Calculations on the reaction O-H* + SiH2I2 → O-SiHI2* + H2 (first ligand exchange) on (101)-oriented alpha-cristobalite SiO$_2$ with a silanol number of 4.9 OH/nm2 (all single silanols) (slab area 1.63 nm² per cell) with transition-state theory on r2SCAN+rVV10 (remark: this method missed its lab check on barriers) yield a lg(r/s⁻¹) per vacant site for reaction from the gas phase at 100 °C and 1 Torr of -12.1, a lg(r/s⁻¹) per vacant site for reaction from the gas phase at 200 °C and 1 Torr of -9.6, a lg(r/s⁻¹) per vacant site for reaction from the gas phase at 300 °C and 1 Torr of -7.9, a lg(r/s⁻¹) per vacant site for reaction from the gas phase at 400 °C and 1 Torr of -6.7, a base-10 logarithm of the forward reaction rate constant (s⁻¹) from the adsorbed complex at 100 °C of -6.4 and a base-10 logarithm of the forward reaction rate constant (s⁻¹) from the adsorbed complex at 200 °C of -2.6.

With HSE06 (relaxed in HSE06), we obtain for F on O's site in amorphous In-Ga-Zn oxide (In:Ga:Zn = 1:2:1) (mean over sites, Fermi level at the conduction band minimum, against ½F2 and ½O2) (remark: a learned potential made the glass; not checked against measurements) a formation energy at charge +1 of -0.73 eV.

With r2SCAN+rVV10, we obtain for one Mg adatom on Stone-Wales-defective free-standing graphene (adsorbed state, 72-atom supercell of the sheet) a WF, atom side of 4.02 eV.

Calculations on RuO4 adsorbed on a full inhibitor layer of hexanethiol (bound by HexSH → C6H13S* + ½ H2; 6.1 per nm²), less one molecule per cell, on Cu (111), bare (simulation cell cross-section 1.48 nm²) with r2SCAN+rVV10 yield a minimum O(molecule)–Cu(surface) distance of 1.91 Å, a height of the precursor Ru atom above the topmost heavy atom of the undisturbed layer of -6.6 Å and a Q$_{Bader}$(adsorbate) of -1.52 e.

With ωB97M-V/SMD//B3LYP-D4, we obtain for the first transition state in the aqueous cleavage of the Ga-O bond of Ga(OH)2(H2O)-OSn(OH)3 (a cluster model of an oxide of In, Ga, Zn or Sn, such as IGZO or ITO) by HCl (3 further explicit waters, etchant at 1 mol/L, its parts already together, a path on which the metal first binds the new group; at this point: Ga-Cl forms and H transfer) a WBI(Ga–O_leaving) of 0.47, a net atomic charge of the gallium centre from intrinsic atomic orbitals of 1.37 e, a q$_{IAO}$(leaving O) of -0.84 e and a Wiberg bond order (WBO) of the forming gallium–chlorine bond of 0.10.

Calculations on an In atom (neighbours O at 2.08, 2.13, 2.14, 2.41 and 2.58 Å; nearest metal Ga at 3.10 Å; 1.93 Å from the defect) with the most spin in its sphere at an O vacancy holding one H (charge 0; as H on metal; the missing O was bonded to 3 In and 1 Ga; nearest metals In at 1.9 Å, Zn at 2.1 Å, In at 2.3 Å, Ga at 3.0 Å and Ga at 3.5 Å) in InGaZnO$_4$ (amorphous, low density, 5.53 g/cm³) with HSE06 on r2SCAN geometries (remark: not checked against measurements; a learned potential made the glass; this method's Ga and In couplings were 30 to 70% too small in two measured radicals; the isotropic part lacks core polarization; this form is never the stable one in HSE06) yield an isotropic part of the ¹¹⁵In hyperfine tensor of 4199 MHz, a principal ¹¹⁵In hyperfine coupling constant of least magnitude of 4123 MHz, a principal value of A(¹¹⁵In) with the second-largest magnitude of 4130 MHz and a ¹¹⁵In hyperfine coupling tensor principal component (largest in magnitude) of 4343 MHz.

Calculations on the gas-phase dissociation SnCl4(OH2)⁻ (in loosely held pieces) → SnCl3(OH2)⁻ (as loosely held pieces) + Cl with ωB97M-V//ωB97X-D3(BJ) (remark: not checked against measurements) yield an energy of dissociation at 0 K of 1.84 eV.

With r2SCAN+rVV10, we obtain for one Ne atom on free-standing graphene with a six-atom hole (one ring) whose 6 rim atoms are replaced by N (remark: r2SCAN+rVV10 missed its lab check on the few such cases measured) a permeation transition-state energy relative to the gas phase of 0.043 eV, a physisorption binding energy E$_b$ (negative for a bound state) of -0.083 eV and an energy difference between the permeation transition state and the physisorbed state of 0.126 eV.

Calculations on the reaction RuH(PF3)* → Ru(PF3)* + H* on Al-terminated RuAl(100) with r2SCAN+rVV10//rev-vdW-DF2 (remark: the same calculation in rev-vdW-DF2 missed its lab check) yield an activation energy (E$_a$) relative to the adsorbed reactant state of 0.85 eV.

Calculations on gaseous ZnEt(tBu)⁻ (doublet, anion of: (tert-butyl)(ethyl)zinc) with ωB97X-D3(BJ) (remark: the ion is at best metastable) yield a zero-point vibrational energy of 4.973 eV.

With DD-r2SCAN, we obtain for a vacancy of O next to a vacancy of Zr in monoclinic ZrO2 (P21/c) (in its lowest form at each charge) (remark: the supercell may bias an open shell's anisotropy; not checked against measurements) a min eig(P$_{ij}$), elastic dipole tensor, q = -3, E$_F$ − E$_{VBM}$ = 0 (positive for expansion) of 1.9 eV, a middle principal elastic dipole moment at charge -3, Fermi level at VBM (sign convention: positive expands the crystal) of 4.8 eV and a maximum eigenvalue of the elastic dipole tensor P$_{ij}$ for q = -3 and E$_F$ = E$_{VBM}$ (positive = expansive) of 17.3 eV.

With r2SCAN+rVV10, we obtain for hexagonal wurtzite AlN containing lanthanum on 8.33% of cation sites, arranged as whole columns along [0001] (variable-cell relaxation to zero stress, Al$_{44}$La$_4$N$_{48}$ supercell, single-domain state) (remark: not checked against measurements) an elastic modulus C11 of 344 GPa, an elastic modulus C12 of 138 GPa, an elastic modulus C13 of 97 GPa, an elastic modulus C33 of 392 GPa and an elastic modulus C44 of 97 GPa.